Simulation summary

- α-cristobalite SiO2(101) with 4.9 single silanols per nm², band of the O-H stretch of weakly hydrogen-bonded OH bonded to Si (mixed with the O-H stretch of weakly hydrogen-bonded OH bonded to La and Si; one mode per cell) at the reacting site after the step La-O-H* + Hf(NMe2)4 → La-O-Hf(NMe2)3* + HNMe2 (earlier: LaCp3 binds at O-H and loses Cp as CpH, then H2O replaces the grafted group's Cp with OH, releasing CpH (twice)), 1.6 nm² cell: r2SCAN+rVV10 (remark: such values missed their lab check in r2SCAN+rVV10; other bonds also changed, which the equation doesn't show; the product may have lower forms) harmonic wavenumber 3690 cm-1, harmonic wavenumber with D in place of H 2687 cm-1
- hydroxylated monoclinic HfO$_2$(001) (bridging OH density 7.6 nm⁻²), band of the bend of OH bonded to two Hf (mixed with the antisymmetric Hf-O stretch of O bonded to three Hf; the 3rd highest in wavenumber of 4 such; 2 modes per cell) at the reacting site after the step O-H* + O-HfCl3* → (O)2HfCl2* + HCl (earlier: HfCl4 binds at O-H and loses Cl as HCl; one surface proton had also moved), supercell cross-section 1.1 nm²: r2SCAN+rVV10 (remark: such values missed their lab check in r2SCAN+rVV10; the product may have lower forms) harmonic wavenumber (intensity-weighted mean) 740 cm-1